DFT results

r²SCAN predicts that Ag7 Mn1 (Fm-3m) (remark: metallic, and in good metals electrons carry most of the heat) has a Pugh ratio (K/G) of 3.38, a longitudinal sound velocity vL of 3.79 km/s, a speed of sound (transverse waves) of 1.75 km/s, a mean acoustic wave velocity of 1.97 km/s, a Debye temperature of 227 K and a theoretical minimum κL of 0.61 W/mK.
r2SCAN+rVV10 predicts that Br1 Pt1 (R-3m) has a shortest Pt–Br distance of 2.58 Å and a nearest-neighbour Pt–Pt distance of 2.58 Å.